Relaxed structures from a DFT study of N on Te's site at the Cd core of the 30° Shockley partial in CdTe (F-43m)

They can include metastable forms and reference structures, such as a clean host or a free molecule. Learned potentials proposed many of the starting structures, and made any amorphous part.

The defect in the dipole's cell (Cd288NTe287, charge -1), relaxed in r2SCAN:
576
Lattice="24.8616 -22.7179 1.0841 23.4425 22.7179 -1.3517 0 0 18.5481" pbc="T T T"
Cd 33.197 11.845 -0.673
Te 30.529 10.875 -0.554
Cd 17.082 11.771 -0.553
Te 19.816 7.06 -0.491
Te 27.903 7.085 -0.456
Cd 22.495 7.999 -0.451
Cd 30.57 8.045 -0.519
Te 22.48 10.846 -0.489
Cd 25.16 11.799 -0.49
Te 17.115 14.636 -0.549
Te 25.173 14.64 -0.463
Cd 19.808 15.569 -0.471
Cd 27.855 15.606 -0.508
Cd 27.996 4.252 -0.358
Te 19.864 18.42 -0.387
Te 27.894 18.441 -0.42
Cd 22.561 19.377 -0.369
Cd 36.151 4.289 -0.162
Te 30.929 -0.488 -0.119
Cd 17.453 0.373 -0.056
Cd 25.535 0.471 -0.139
Cd 33.548 0.546 -0.074
Te 20.365 -4.255 0.129
Cd 23.024 -3.311 0.061
Cd 31.124 -3.324 0.111
Te 36.603 -4.182 0.196
Te 17.77 -8.048 0.349
Cd 36.594 -7.063 0.324
Cd 15.048 -3.253 0.345
Cd 12.422 -7.087 0.615
Cd 39.27 -3.232 0.616
Te 9.746 -8.054 0.728
Te 12.403 -4.288 0.69
Cd 7.137 -3.293 0.849
Te 47.561 -0.495 0.861
Te 39.391 -0.345 0.919
Cd 44.91 0.474 0.921
Te 7.227 -0.457 0.968
Cd 4.59 0.495 1.089
Te 4.858 3.331 1.329
Cd 7.584 4.25 1.339
Cd 39.311 4.243 1.418
Te 7.65 7.106 1.442
Te 39.864 7.055 1.415
Cd 37.235 1.412 1.557
Te 13.119 3.178 1.618
N 37.243 3.536 1.578
Cd 10.368 7.983 1.553
Cd 34.59 8.108 1.621
Te 34.542 10.92 1.641
Cd 13.067 11.802 1.639
Te 15.762 7.037 1.734
Cd 15.78 4.168 1.784
Te 31.931 7.1 1.78
Cd 18.443 7.98 1.82
Te 18.441 10.84 1.772
Te 26.51 10.863 1.827
Cd 21.126 11.779 1.827
Cd 29.186 11.825 1.769
Te 21.151 14.629 1.846
Te 29.184 14.656 1.805
Te 21.28 3.304 1.937
Cd 31.992 4.26 1.892
Te 23.867 7.079 1.875
Cd 26.541 8.024 1.859
Cd 23.837 15.584 1.859
Te 23.887 18.426 1.943
Cd 26.575 19.399 1.907
Cd 13.596 0.304 1.991
Te 29.345 3.298 1.97
Cd 23.951 4.238 1.969
Te 26.892 -0.488 2.188
Te 35.074 -0.33 2.204
Cd 21.519 0.474 2.174
Cd 29.543 0.473 2.171
Te 18.881 -0.486 2.258
Cd 24.358 -18.446 2.446
Te 24.391 -4.262 2.383
Te 32.556 -4.199 2.438
Cd 27.06 -3.323 2.372
Te 21.671 -19.417 2.521
Te 24.459 -15.608 2.531
Cd 27.147 -14.654 2.502
Te 27.181 -11.808 2.525
Cd 29.868 -10.863 2.54
Te 21.779 -8.05 2.544
Te 29.876 -8.01 2.494
Cd 24.448 -7.1 2.485
Cd 32.563 -7.067 2.547
Cd 19.014 -3.312 2.453
Cd 35.238 -3.214 2.474
Cd 19.093 -14.694 2.626
Te 35.244 -11.863 2.62
Cd 21.79 -10.886 2.571
Te 16.377 -4.291 2.629
Te 19.121 -11.857 2.668
Te 37.942 -8.04 2.651
Cd 16.425 -7.104 2.674
Cd 40.63 -7.103 2.835
Cd 13.778 -10.863 2.851
Te 13.759 -8.049 2.915
Te 40.667 -4.234 2.897
Cd 11.125 -3.287 3.037
Cd 43.388 -3.339 3.012
Cd 8.422 -7.095 3.058
Te 8.442 -4.272 3.149
Te 43.531 -0.493 3.218
Cd 40.905 0.538 3.206
Te 11.187 -0.48 3.331
Cd 8.575 0.527 3.269
Te 3.251 -0.476 3.4
Cd 36.195 4.238 3.366
Cd 0.6 0.481 3.452
Te 41.025 3.345 3.555
Te 8.942 3.34 3.665
Cd 38.565 8.103 3.707
Cd 11.715 4.175 3.866
Te 11.699 7.045 3.896
Te 35.942 7.055 3.868
Cd 14.397 7.957 4.048
Te 14.405 10.835 3.971
Cd 33.197 11.848 3.971
Te 17.218 3.281 4.147
Te 33.492 3.384 4.137
Cd 30.57 8.048 4.084
Te 22.481 10.852 4.15
Te 30.528 10.878 4.082
Cd 17.086 11.784 4.082
Cd 25.161 11.802 4.148
Te 17.11 14.647 4.073
Cd 27.855 15.608 4.132
Cd 19.89 4.222 4.245
Te 19.82 7.072 4.153
Te 27.903 7.088 4.178
Cd 22.5 8.006 4.191
Te 25.173 14.642 4.175
Cd 19.807 15.569 4.163
Te 19.862 18.42 4.241
Te 27.894 18.443 4.216
Te 25.326 3.302 4.301
Cd 27.986 4.254 4.277
Cd 22.559 19.381 4.267
Cd 33.517 0.582 4.424
Te 14.906 -0.508 4.501
Te 22.886 -0.479 4.502
Te 30.916 -0.481 4.497
Cd 25.538 0.472 4.494
Cd 17.528 0.468 4.579
Cd 28.385 -18.447 4.735
Te 28.445 -4.25 4.698
Cd 23.032 -3.311 4.696
Cd 31.125 -3.318 4.733
Te 25.684 -19.402 4.757
Cd 20.283 -18.449 4.802
Te 28.48 -15.601 4.817
Cd 23.119 -14.661 4.85
Cd 31.182 -14.673 4.848
Cd 25.824 -10.874 4.84
Te 25.814 -8.032 4.804
Cd 28.493 -7.095 4.802
Te 20.377 -4.265 4.77
Te 36.621 -4.187 4.827
Te 20.44 -15.62 4.933
Te 23.145 -11.823 4.883
Te 31.211 -11.817 4.859
Cd 33.911 -10.908 4.936
Te 33.916 -8.036 4.871
Cd 20.435 -7.092 4.864
Cd 36.594 -7.069 4.949
Cd 15.031 -3.289 4.946
Cd 17.801 -10.877 4.991
Te 17.776 -8.057 4.985
Te 15.123 -11.803 5.156
Cd 12.424 -7.097 5.251
Cd 39.327 -3.366 5.252
Te 9.744 -8.05 5.372
Te 12.398 -4.289 5.351
Cd 7.14 -3.298 5.48
Te 47.551 -0.491 5.492
Cd 44.898 0.478 5.541
Te 7.241 -0.461 5.593
Te 39.601 -0.506 5.567
Cd 4.602 0.496 5.723
Cd 12.495 0.298 5.83
Te 4.866 3.33 5.963
Cd 7.598 4.244 5.997
Cd 39.903 4.336 5.967
Te 39.912 7.157 6.029
Te 37.191 3.519 6.075
Te 7.653 7.1 6.086
Cd 37.238 0.774 6.186
Te 13.034 3.167 6.186
Cd 10.375 7.961 6.234
Cd 34.595 8.029 6.186
Te 34.555 10.862 6.254
Cd 13.059 11.8 6.276
Cd 15.748 4.074 6.443
Cd 32.041 4.279 6.421
Te 15.739 6.974 6.375
Te 31.924 7.103 6.401
Te 18.429 10.822 6.406
Cd 29.184 11.82 6.407
Te 29.181 14.651 6.444
Te 23.873 7.08 6.514
Cd 18.41 7.956 6.46
Cd 26.546 8.025 6.495
Te 26.509 10.863 6.467
Cd 21.114 11.769 6.466
Te 21.144 14.622 6.482
Cd 23.831 15.58 6.496
Cd 26.576 19.397 6.545
Te 21.287 3.303 6.581
Te 29.384 3.307 6.581
Cd 23.955 4.24 6.611
Te 23.885 18.424 6.578
Te 26.897 -0.48 6.824
Te 34.864 -0.49 6.799
Cd 21.528 0.47 6.807
Cd 29.55 0.482 6.798
Te 18.89 -0.481 6.89
Te 24.397 -4.251 7.021
Cd 27.067 -3.315 7.006
Te 21.633 -19.409 7.113
Cd 24.329 -18.454 7.066
Cd 27.137 -14.664 7.135
Te 29.852 -8.035 7.127
Cd 24.459 -7.087 7.121
Te 32.504 -4.259 7.069
Cd 18.997 -3.311 7.071
Cd 35.192 -3.339 7.111
Te 24.45 -15.615 7.161
Te 27.169 -11.819 7.158
Cd 21.818 -10.861 7.208
Cd 29.856 -10.885 7.173
Te 21.789 -8.03 7.184
Cd 32.54 -7.117 7.178
Cd 19.144 -14.633 7.262
Te 35.242 -11.879 7.266
Te 19.146 -11.81 7.307
Te 37.938 -8.045 7.285
Cd 16.423 -7.094 7.3
Te 16.362 -4.285 7.258
Cd 13.773 -10.868 7.483
Cd 40.638 -7.151 7.487
Te 13.759 -8.055 7.553
Te 40.693 -4.288 7.568
Cd 8.416 -7.095 7.702
Cd 43.404 -3.361 7.656
Cd 11.085 -3.228 7.668
Te 8.426 -4.276 7.791
Te 43.588 -0.515 7.87
Cd 8.639 0.418 7.909
Cd 40.975 0.516 7.886
Te 3.252 -0.476 8.03
Cd 0.6 0.481 8.082
Te 11.231 -0.494 8.157
Te 8.921 3.276 8.315
Te 41.153 3.318 8.278
Cd 38.603 8.102 8.361
Cd 11.696 4.031 8.524
Cd 35.898 4.375 8.489
Te 11.704 6.949 8.548
Te 35.922 7.178 8.546
Te 14.396 10.819 8.603
Cd 33.212 11.819 8.581
Cd 14.375 7.942 8.671
Cd 30.575 8.041 8.728
Te 30.536 10.87 8.715
Cd 17.082 11.759 8.722
Te 17.114 14.622 8.727
Te 17.209 3.231 8.793
Te 33.312 3.314 8.804
Te 19.816 7.062 8.785
Te 27.909 7.082 8.813
Cd 22.496 7.999 8.826
Te 22.478 10.847 8.787
Cd 25.159 11.798 8.788
Te 25.169 14.64 8.813
Cd 19.807 15.558 8.804
Cd 27.852 15.605 8.77
Te 25.345 3.303 8.933
Cd 19.865 4.207 8.878
Cd 28.012 4.249 8.895
Te 19.869 18.409 8.891
Te 27.89 18.441 8.856
Cd 22.565 19.374 8.907
Te 14.869 -0.561 8.968
Te 22.883 -0.475 9.142
Te 30.888 -0.507 9.137
Cd 25.537 0.472 9.131
Cd 33.506 0.511 9.112
Cd 17.454 0.372 9.219
Te 28.43 -4.263 9.337
Cd 23.025 -3.308 9.331
Te 25.67 -19.4 9.379
Cd 28.375 -18.453 9.362
Te 25.811 -8.036 9.443
Cd 28.49 -7.107 9.441
Te 20.365 -4.25 9.401
Cd 31.11 -3.344 9.374
Cd 20.395 -18.442 9.477
Te 28.472 -15.606 9.451
Cd 23.138 -14.656 9.49
Cd 31.17 -14.673 9.481
Te 23.152 -11.82 9.523
Te 31.206 -11.819 9.495
Cd 25.831 -10.876 9.48
Te 33.912 -8.038 9.508
Cd 20.432 -7.077 9.502
Te 36.617 -4.206 9.469
Te 20.46 -15.612 9.571
Cd 17.802 -10.86 9.63
Cd 33.903 -10.903 9.569
Te 17.771 -8.04 9.62
Cd 36.597 -7.088 9.592
Cd 15.048 -3.255 9.618
Te 15.127 -11.799 9.791
Cd 12.422 -7.091 9.888
Cd 39.325 -3.379 9.889
Te 9.751 -8.075 9.998
Te 12.403 -4.292 9.964
Cd 7.134 -3.295 10.128
Te 47.577 -0.498 10.135
Te 7.223 -0.459 10.244
Te 39.597 -0.508 10.203
Cd 44.93 0.472 10.2
Cd 4.586 0.494 10.363
Te 4.845 3.331 10.6
Cd 7.574 4.246 10.613
Cd 39.924 4.368 10.622
Te 7.644 7.101 10.716
Te 39.923 7.174 10.686
Cd 37.238 0.763 10.842
Cd 10.363 7.976 10.827
Te 13.117 3.176 10.892
Te 37.221 3.516 10.889
Cd 34.571 8.088 10.888
Te 34.548 10.905 10.911
Cd 13.063 11.789 10.914
Te 15.76 7.037 11.008
Cd 29.194 11.816 11.043
Cd 15.778 4.167 11.059
Cd 31.981 4.279 11.133
Te 23.875 7.077 11.15
Te 31.92 7.101 11.053
Cd 18.441 7.979 11.096
Cd 26.55 8.018 11.134
Te 18.437 10.839 11.052
Te 26.516 10.857 11.101
Cd 21.122 11.778 11.104
Te 21.146 14.628 11.126
Te 29.188 14.649 11.078
Cd 23.833 15.583 11.136
Te 21.293 3.306 11.212
Te 29.343 3.292 11.239
Cd 23.969 4.236 11.247
Te 23.883 18.425 11.223
Cd 26.572 19.399 11.184
Cd 13.594 0.302 11.264
Cd 21.524 0.476 11.449
Cd 29.54 0.467 11.444
Te 18.885 -0.484 11.533
Te 26.888 -0.488 11.463
Te 34.87 -0.502 11.461
Cd 27.057 -3.322 11.644
Cd 24.374 -18.45 11.72
Te 24.388 -4.255 11.656
Te 32.498 -4.266 11.71
Cd 19.016 -3.31 11.727
Te 21.687 -19.417 11.795
Te 24.46 -15.611 11.805
Cd 27.147 -14.663 11.777
Te 27.173 -11.819 11.799
Cd 21.818 -10.86 11.844
Cd 29.86 -10.888 11.814
Te 21.785 -8.03 11.818
Te 29.852 -8.038 11.768
Cd 24.456 -7.09 11.758
Cd 32.54 -7.126 11.821
Cd 35.189 -3.362 11.755
Cd 19.166 -14.628 11.901
Te 35.239 -11.871 11.894
Te 19.145 -11.806 11.943
Te 37.939 -8.054 11.928
Cd 16.425 -7.102 11.948
Te 16.378 -4.29 11.903
Cd 13.782 -10.869 12.125
Cd 40.636 -7.15 12.129
Te 13.76 -8.054 12.189
Te 40.687 -4.286 12.211
Cd 8.429 -7.11 12.328
Cd 43.4 -3.361 12.297
Cd 11.124 -3.29 12.31
Te 8.444 -4.285 12.421
Te 43.582 -0.513 12.507
Cd 8.575 0.527 12.543
Cd 40.967 0.521 12.54
Te 11.186 -0.483 12.604
Te 3.251 -0.476 12.677
Cd 0.601 0.482 12.736
Te 8.939 3.34 12.938
Te 41.152 3.322 12.932
Cd 38.603 8.1 13.035
Cd 11.712 4.174 13.139
Te 11.696 7.045 13.171
Te 35.92 7.181 13.211
Te 14.402 10.834 13.25
Cd 35.903 4.38 13.312
Cd 14.394 7.957 13.322
Cd 33.21 11.828 13.254
Te 17.221 3.281 13.42
Te 19.822 7.071 13.427
Cd 30.575 8.039 13.384
Te 22.482 10.85 13.423
Te 30.536 10.869 13.359
Cd 17.084 11.779 13.367
Cd 25.163 11.799 13.419
Te 17.11 14.642 13.378
Te 25.174 14.64 13.447
Cd 19.806 15.567 13.446
Cd 27.857 15.606 13.402
Te 33.311 3.312 13.475
Cd 19.893 4.221 13.517
Te 27.91 7.079 13.456
Cd 22.502 8.004 13.463
Te 19.86 18.417 13.538
Te 27.895 18.44 13.488
Cd 22.556 19.379 13.549
Te 25.349 3.303 13.581
Cd 28.018 4.245 13.574
Te 14.907 -0.51 13.773
Te 22.891 -0.475 13.778
Te 30.886 -0.508 13.78
Cd 25.545 0.472 13.777
Cd 33.504 0.509 13.784
Cd 17.529 0.468 13.853
Te 25.676 -19.401 14.046
Cd 28.38 -18.451 14.015
Te 20.379 -4.26 14.046
Te 28.424 -4.263 13.974
Cd 23.034 -3.308 13.973
Cd 31.104 -3.344 14.013
Cd 20.396 -18.442 14.131
Te 28.478 -15.605 14.094
Cd 23.136 -14.655 14.13
Cd 31.179 -14.679 14.125
Te 31.209 -11.823 14.137
Cd 25.828 -10.876 14.117
Te 25.808 -8.036 14.08
Te 33.914 -8.049 14.149
Cd 20.437 -7.086 14.142
Cd 28.486 -7.107 14.079
Te 36.618 -4.205 14.11
Te 20.458 -15.611 14.216
Te 23.15 -11.819 14.16
Cd 33.91 -10.919 14.215
Cd 36.595 -7.085 14.231
Cd 15.031 -3.29 14.22
Cd 17.804 -10.867 14.273
Te 17.776 -8.048 14.262
Te 15.127 -11.801 14.434
Cd 12.425 -7.101 14.525
Cd 39.323 -3.355 14.531
Te 9.749 -8.067 14.645
Te 12.399 -4.293 14.623
Cd 7.141 -3.301 14.749
Te 47.556 -0.493 14.778
Cd 44.906 0.481 14.848
Te 7.242 -0.464 14.866
Te 39.595 -0.492 14.854
Cd 4.604 0.495 15
Cd 12.496 0.298 15.103
Te 4.868 3.33 15.24
Cd 7.599 4.245 15.271
Cd 39.911 4.329 15.297
Te 39.915 7.152 15.343
Te 7.654 7.101 15.363
Cd 37.246 0.788 15.524
Te 13.034 3.167 15.458
Cd 10.376 7.963 15.511
Te 15.739 6.974 15.649
Cd 34.585 8.048 15.578
Te 34.553 10.876 15.564
Cd 13.06 11.806 15.555
Te 37.212 3.531 15.694
Cd 15.748 4.075 15.714
Te 31.922 7.096 15.705
Cd 18.411 7.954 15.734
Te 18.432 10.819 15.686
Te 26.511 10.86 15.737
Cd 21.116 11.768 15.74
Cd 29.186 11.818 15.68
Te 29.183 14.65 15.714
Te 23.874 7.079 15.786
Cd 26.548 8.023 15.771
Te 21.148 14.621 15.76
Cd 23.834 15.579 15.77
Cd 26.578 19.396 15.818
Te 21.29 3.302 15.853
Te 29.395 3.303 15.9
Cd 23.959 4.238 15.882
Cd 32.058 4.275 15.851
Te 23.889 18.423 15.855
Te 26.905 -0.48 16.107
Te 34.87 -0.488 16.117
Cd 21.529 0.47 16.082
Cd 29.561 0.476 16.1
Te 18.891 -0.481 16.164
Te 24.397 -4.251 16.299
Te 32.493 -4.262 16.345
Cd 18.997 -3.311 16.349
Cd 27.067 -3.316 16.289
Cd 24.338 -18.453 16.372
Te 24.452 -15.614 16.446
Cd 27.14 -14.664 16.414
Te 27.169 -11.819 16.437
Cd 29.856 -10.886 16.449
Te 29.85 -8.036 16.404
Cd 24.459 -7.088 16.399
Cd 35.179 -3.341 16.385
Te 21.646 -19.411 16.471
Cd 19.145 -14.634 16.545
Te 35.244 -11.876 16.547
Cd 21.818 -10.862 16.485
Te 21.789 -8.031 16.461
Cd 32.537 -7.119 16.452
Te 16.363 -4.283 16.534
Te 19.146 -11.811 16.584
Te 37.937 -8.038 16.57
Cd 16.424 -7.092 16.58
Cd 13.775 -10.868 16.765
Te 13.76 -8.054 16.829
Cd 40.627 -7.113 16.776
Te 40.661 -4.246 16.874
Cd 43.379 -3.344 16.937
Cd 11.086 -3.229 16.94
Cd 8.417 -7.097 16.968
Te 8.428 -4.277 17.06
Te 43.544 -0.498 17.15
Cd 8.641 0.419 17.181
Cd 40.939 0.574 17.223
Te 3.256 -0.478 17.306
Te 11.232 -0.495 17.429
Cd 0.604 0.48 17.366
Te 8.925 3.277 17.587
Te 41.037 3.358 17.685
Cd 38.57 8.101 17.687
Cd 11.699 4.033 17.798
Te 11.707 6.952 17.823
Te 35.932 7.09 17.881
Cd 14.378 7.946 17.945
Te 14.399 10.824 17.879
Te 17.207 3.231 18.065
Cd 19.862 4.206 18.147
Te 14.868 -0.559 18.242
Te 25.333 3.301 18.212
Te 33.445 3.349 18.17
Te 22.882 -0.478 18.418
Cd 28.387 -18.449 18.643
Te 28.444 -4.254 18.615
Te 25.686 -19.403 18.672
Te 28.477 -15.602 18.729
Te 25.815 -8.034 18.719
Cd 28.494 -7.098 18.72
Cd 20.286 -18.454 18.798
Cd 23.123 -14.662 18.77
Cd 31.174 -14.666 18.758
Te 23.147 -11.824 18.8
Te 31.209 -11.811 18.773
Cd 25.826 -10.875 18.757
Cd 33.905 -10.89 18.847
Te 33.913 -8.024 18.786
Cd 20.43 -7.082 18.78
Te 20.446 -15.623 18.853
Cd 17.8 -10.869 18.911
Te 15.124 -11.803 19.07
